Calculated properties

We ran HSE06@PBE on the (010) surface of InGaAlN3 (Cm) (4.9 Å film) and found that its electron affinity (EA) is 4.1 eV. When the Ag(In) defect in Heusler InAu2Lu (1 in 8) is calculated with PET-OMAD-S (machine-learned potential), the substitution energy is 0.6 eV.